- wurtzite GaN containing 8.33 at.% scandium relative to total cations, (0001)-oriented film at 0% biaxial strain, single Ga$_{44}$Sc$_4$N$_{48}$ special quasirandom structure: r²SCAN+rVV10 mean basal-plane Born effective charge of Ga (⊥ c) 2.65 e, average Born effective charge of Ga along the c axis 2.78 e, mean basal-plane Born effective charge of Sc (⊥ c) 2.98 e, average Born effective charge of Sc along the c axis 3.24 e, mean basal-plane Born effective charge of N (⊥ c) -2.68 e, average Born effective charge of N along the c axis -2.82 e
- wurtzite GaN co-doped with Mg (25% of cation sites) and Ge (25% of cation sites), unstressed, disorder represented by a single Ga$_{24}$Mg$_{12}$Ge$_{12}$N$_{48}$ quasirandom cell: r²SCAN+rVV10 mean basal-plane Born effective charge of Ga (⊥ c) 2.65 e, average Born effective charge of Ga along the c axis 2.76 e, mean basal-plane Born effective charge of Mg (⊥ c) 1.87 e, average Born effective charge of Mg along the c axis 2.00 e, mean basal-plane Born effective charge of Ge (⊥ c) 3.09 e, average Born effective charge of Ge along the c axis 3.21 e